At the HSE06 hybrid DFT level, Cs2PdTeO6 in P-3m1 shows a calculated direct band gap of 4.133 eV.

At the HSE06 hybrid DFT level, the (010) surface of SnBiSe3 in P21/m (8.1 Å film) shows a calculated direct band gap of 1.655 eV.

At the HSE06 hybrid DFT level, a (110)-oriented surface of Co₈Al in I4/mmm, no. 139 (10.5 Å thick layer) shows a net magnetization of 1.60 Bohr magnetons per atom.

At the SevenNet-0 (machine-learned potential) level, WPd₄Au in Pmmm, no. 47 shows an E_f of -0.08 eV per atom.

At the HSE12s level, a (110)-oriented surface of ZrCu₂Zn in Fm-3m, no. 225 (8.7 Å thick layer) shows a density of states N(E) averaged over approximately EF ± 0.2 eV of 0.298 states/eV per atom.

At the HSE06+D3 level, an ultrathin sheet of Ca₂PbI₆ in P-31m, no. 162 (thickness of 3 layers) shows a cleavage energy Ecl of 0.12 J m-2.

At the GW (G₀W₀@r2SCAN) level, YScTa₂O₈ in P2, no. 3 shows a photon energy at which the absorption coefficient reaches 10 μm⁻¹ of 6.431 eV, a R(589 nm) of 11.87 %, an index of refraction at 589 nm of 2.051, an optical extinction coefficient at a wavelength of 589 nm of 0.000, an index of refraction at 193 nm of 2.983 and an optical extinction coefficient at a wavelength of 193 nm of 0.134.

According to HSE06 hybrid DFT, a (100)-oriented surface of MgCd₂O₃ in Cmc2₁, no. 36 (5.3 Å thick layer) has a calculated direct band gap of 2.719 eV.

According to r2SCAN meta-GGA, a neutral Ge vacancy (V(Ge)) (next to 2 Ge and 2 Sn) in Sn₂Ge₃ in I4₁, no. 80 (Sn-rich limit, 30-atom supercell) has a formation energy E_f of 1.83 eV.

According to TM, a (110)-oriented surface of half-Heusler HfRuSb (13.2 Å thick layer) has a density of states N(E) averaged over approximately EF ± 0.2 eV of 0.957 states/eV per atom.

According to HSE12s, a (100)-oriented surface of BaZrWN₄ in P2₁/m, no. 11 (10.9 Å thick layer) has an ionisation energy of 5.38 eV.

According to DFT-LDA, HfZrBiSb in P-3m1, no. 164 has a density of states N(E) averaged over approximately EF ± 0.2 eV of 0.361 states/eV per atom.

According to PBEsol+DMFT, Ta₂Co in I4/mcm, no. 140 has a largest lasting magnetic moment of any d shell in the paramagnetic regime of 0.088 μB and a largest instantaneous d-electron local moment of 1.434 μB.

At the r2SCAN meta-GGA level, an In-on-Zn substitution (In(Zn)) (8-fold site) in Ca₂Zn₃Ga₄Sn in C222, no. 21 (1-in-9 replacement) shows a lattice parameter a of 6.028 Å, a lattice parameter b of 6.080 Å, a lattice parameter c of 11.17 Å, a ⟨d⟩ from the doped site to its 8 NNs of 2.959 Å and a relative change in volume per atom of 2.618 %.

At the PET-MAD-S 1.6 (machine-learned potential) level, MgHg₃S₃Se in R3m, no. 160 (remark: without LO-TO splitting) shows a highest Γ-point phonon frequency of 349 1/cm.

At the GGA-PBEsol level, CeNiAl4 in Cmcm (remark: doubtful: the average over energy may be far from the value at the Fermi level itself, and can even change the other way) shows a density of states N(E) averaged over approximately EF ± 0.4 eV of 1.578 states/eV per atom.